First-principles data

crystal & case & method & remark & k_B T² d ln k/dT for the reaction from the adsorbed state at 250 °C [eV] & log10 of the rate constant from the adsorbed state in s⁻¹ at 250 °C & log10 of the backward rate constant (s⁻¹) at 250 °C & base-10 logarithm of the per-site forward rate in s⁻¹ at 250 °C, assuming no reverse reaction \\
\hline
bare NiSi(010) surface, indexed in Pnma with b as the shortest axis & reaction Mo(CO)6 → Mo(CO)5* + CO*, 1.13 nm² supercell, gas pressure 10 Pa & transition-state theory on optB88-vdW//r2SCAN+rVV10 & r2SCAN+rVV10 missed its lab check on sticking probabilities; a lower path may exist; the slab has a lower form & 0.89 & 6.4 & -1.9 & 0.7 \\